Computed values

When CH3CH2CH3 bound to the Si-terminated (210) face of HfSi (unit cell with b < c < a) is calculated with r2SCAN+rVV10//rev-vdW-DF2 (remark: the same calculation in rev-vdW-DF2 missed its lab check), the adsorbate binding energy (negative = attractive) is -0.55 eV and the formation energy referenced to gas-phase CH4 and H2 is 0.96 eV. When W_N(inner) in freestanding 1L WSi2N4 is calculated with r2SCAN+rVV10 (remark: not checked against measurements), the formation energy when neutral (from bcc W and N2 gas) is 8.83 eV. We ran r2SCAN+rVV10 on the reaction SnH4(g) + H* → SnH3* + H2(g) (exchange with a surface group; the two bonds swap partners) at a surface Ge atom next to Si on hydrogen-covered silicon (001) 2×1 surface (2.36 nm² simulation cell) and found that its Sn-Ge bond length of the newly formed bond in the product is 2.60 Å. When the reaction cyclo[C(CH2CH3)(SiI3)CHCHCHCH]* → cyclo[C(CH2CH3)(SiI2)CHCHCHCH]* + I* on Ru/Si-terminated CsCl-type RuSi(110) is calculated with optB88-vdW//rev-vdW-DF2 (remark: not checked against measurements), the ΔE_rxn (species adsorbed separately) is -1.97 eV. We ran HSE06 + transition-state theory with a kT/h prefactor on three-coordinated Si defect (2 × Si, 1 × O neighbors) near the interface of Si(001) with a SiO2/HfO2 stack, SiO2 next to the Si (0.6 Å into the Si from interface 1, the upper (001) face of Si against SiO2, total charge 0, reaction: Si• + NH3 → Si-NH2 + H) (remark: one path at one site in one model; the bonds that change differ from those named; the released atom ends up bonded, not free; may include a change elsewhere in the stack; the products have a lower arrangement; not checked against measurements) and found that its log10 k_−1 (k_−1 in s⁻¹, reverse step, ZPE-corrected) at 125 °C is 3.3 and its log10 k_−1 (k_−1 in s⁻¹, reverse step, ZPE-corrected) at 400 °C is 7.4. When an In atom (bonded to 6 O at 2.09 to 2.60 Å) in non-crystalline In–Ga–Zn oxide with [In]:[Ga]:[Zn] = 2:1:1 (quenched, defect-free, sample ID 7) is calculated with r²SCAN (remark: such values missed their lab check, which had only other elements; a learned potential made the glass), the ¹¹⁵In NMR quadrupolar coupling parameter C_Q is -206 MHz and the asymmetry parameter of the nuclear quadrupole interaction is 0.42. We ran transition-state theory with Eckart tunneling on CCSD(T)//ωB97X-D3(BJ) on the ligand-exchange pathway from Al(CH3)2Cl + SiCl4 to Al(CH3)Cl2 + SiCl3CH3 in the gas phase (remark: not checked against measurements) and found that its common logarithm of the high-pressure limiting rate coefficient in cm³ molecule⁻¹ s⁻¹ at 100 °C is -29.4, its common logarithm of the high-pressure limiting rate coefficient in cm³ molecule⁻¹ s⁻¹ at 200 °C is -26.5, its common logarithm of the high-pressure limiting rate coefficient in cm³ molecule⁻¹ s⁻¹ at 300 °C is -24.5 and its common logarithm of the high-pressure limiting rate coefficient in cm³ molecule⁻¹ s⁻¹ at 400 °C is -23.1. When a freestanding (010)-oriented ZrO2 thin film 6 cation layers thick, cut from the ferroelectric orthorhombic Pca2_1 phase (polarization along c, NH3 adsorbed on both sides, 1 per side per 27 Å² surface cell) is calculated with HSE06 on r2SCAN+rVV10 geometries (remark: not checked against measurements; sensitive to the arrangement of H; the k-mesh can miss a band edge), the χ (bulk CBM, two-surface average) is 0.88 eV. We ran PBE0-D3(BJ) on the gas-phase reaction Al(CH3CH(CH2)CH3)Cl2 → AlCl2 + CH3CH(CH2)CH3 (remark: not checked against measurements) and found that its reaction enthalpy at 298 K is 319.3 kJ mol⁻¹ and its ΔrS(298 K, 1 bar) is 180 J/(mol K). We ran one-shot HSE06 on r2SCAN+rVV10 orbitals and geometries on a free-standing (-101) film of 5 cation layers cut from monoclinic (P21/c) Hf0.5Zr0.5O2 (Hf and Zr in alternate planes, bare) (remark: not checked against measurements; the k-mesh can miss a band edge) and found that its ionisation potential referenced to the higher of the two faces' vacuum levels is 7.61 eV, its ionization energy (IE) on the side with the lower vacuum energy is 7.56 eV, its electron affinity Eea of the termination with the higher vacuum energy is 2.11 eV, its lower-vacuum-level-side electron affinity is 2.06 eV and its theoretical E_gap (counting any surface states) is 5.5 eV. We ran CCSD(T)//ωB97X-D3(BJ) on the gas-phase dissociation MgEt(NH2) → Mg(NH2) + C2H5 (remark: not checked against measurements) and found that its bond strength (BDE, 0 K) is 2.45 eV. When the reaction Si-CH3 + HF → Si-F + CH4 of one molecule with one Si-CH3 bond in porous OSG (SiCOH) network of composition Si27C18O45H54 with three Si atoms for every two methyl groups (for a single bond of 1.84 Å chosen as representative, the attacked Si having 3 O and 1 C nearest neighbours and the leaving C having 3 H and 1 Si at 111°, 111° and 111° to the bond, before the molecule is introduced) is calculated with r2SCAN+rVV10 (remark: the glass is a bond-switching model), the net Bader charge of the silicon atom under attack is 3.15 e and the QTAIM charge of the leaving C atom is -0.76 e. When a two-atom system of uncharged Kr and Sn in free space (pair energy minus the sum of the isolated-atom energies, lowest state found) is calculated with scalar-relativistic CCSD(T) (remark: not checked against measurements), the potential energy of interaction with the atoms 1.5 Å apart is 33.23 eV, the potential energy of interaction with the atoms 1.6 Å apart is 23.22 eV, the potential energy of interaction with the atoms 1.8 Å apart is 11.34 eV, the potential energy of interaction with the atoms 2 Å apart is 5.537 eV, the potential energy of interaction with the atoms 2.2 Å apart is 2.677 eV and the potential energy of interaction with the atoms 2.4 Å apart is 1.258 eV. When monolayer WS2 on bilayer MoS2 in the AbA BaB AbA stacking configuration (stacking notation starts at the bottom, capitals mark anions, common in-plane lattice imposed on the layers) is calculated with DFT-LDA (remark: not checked against measurements; the LDA lacks long-range dispersion), the interlayer adhesion energy per interface is 12.93 meV/Å². We ran LC-ωPBE-D3(BJ)/SMD//B3LYP-D4 on the aqueous cleavage of the Zn-O bond of Zn(OH)(H2O)2-OZn(OH)(H2O)2 (a cluster model of an oxide of In, Ga, Zn or Sn, such as IGZO or ITO) by acid hydrolysis with H3O⁺ (3 further explicit waters, etchant at 1 mol/L, hydrolysis) (remark: this method missed its lab check; a structure keeps a stray imaginary mode; includes the metal's uptake of water; the metal may hold too few waters; forms with a further bridge, which can be much lower, were left out) and found that its reactant-complex free energy at 25 °C, referenced to the free reactants is -43.9 kJ mol⁻¹. When SrTiO3 with the perovskite structure ((110) film at -2% biaxial strain, space group Imm2, pseudocubic axes a ≤ b) is calculated with GGA-PBEsol (remark: not checked against measurements), the a-axis length is 3.881 Å, the b lattice parameter is 3.882 Å, the unit-cell dimension c is 3.815 Å, the volume per formula unit is 57.45 Å^3, the ⟨B–X–B⟩ angle (B = octahedral cation, X = bridging anion) is 168.8 deg and the maximum deviation of the cell angles from 90° is 2.0 deg.